First-principles data

With PBE0-D3(BJ)//ωB97X-D3(BJ), we obtain for the gas-phase dissociative electron attachment e⁻ + SiHBr → SiH + Br⁻ (remark: not checked against measurements) a thermodynamic threshold (T = 0 K) of 0.49 eV.
With r2SCAN-D4//ωB97X-D3(BJ), we obtain for the gas-phase dissociative electron attachment e⁻ + SnH2(tBu) → SnH2 + tBu⁻ (remark: not checked against measurements) a thermodynamic threshold (T = 0 K) of 1.48 eV.
With ωB97M-V//ωB97X-D3(BJ), we obtain for the gas-phase ion-pair formation e⁻ + WOCl4(SMe2) → WCl4(SMe2)⁺ + O⁻ + e⁻ (remark: not checked against measurements) a thermodynamic threshold (T = 0 K) of 11.62 eV.
With ωB97M-V//ωB97X-D3(BJ), we obtain for the gas-phase dissociative electron attachment e⁻ + TMDSO → CH3SiHOSiH(CH3)2⁻ + CH3 (parent molecule: 1,1,3,3-tetramethyldisiloxane) (remark: not checked against measurements) a thermodynamic threshold (T = 0 K) of 2.79 eV.
With PBE0-D3(BJ)//ωB97X-D3(BJ), we obtain for the gas-phase ion-pair formation e⁻ + Nb(vinyl)Cl4 → Nb(vinyl)Cl3⁺ (rearranged) + Cl⁻ + e⁻ (remark: not checked against measurements) a thermodynamic threshold (T = 0 K) of 6.88 eV.
With B2GP-PLYP-D3(BJ)//ωB97X-D3(BJ), we obtain for the gas-phase dissociative ionization e⁻ + BCl3(AsH3) → BCl2(AsH3) + Cl⁺ + 2 e⁻ (remark: not checked against measurements) a thermodynamic threshold (T = 0 K) of 17.47 eV.
Calculations on the gas-phase ion-pair formation e⁻ + PtHMe3 → PtMe3⁺ + H⁻ + e⁻ with ωB97M-V//ωB97X-D3(BJ) (remark: not checked against measurements) yield a thermodynamic threshold (T = 0 K) of 8.14 eV.
Calculations on dissociative electron attachment to gas-phase Ru(O2CH)2 forming O2CH⁻ and Ru(O2CH) with CCSD(T)//ωB97X-D3(BJ) (remark: not checked against measurements) yield a thermodynamic threshold (T = 0 K) of 1.15 eV.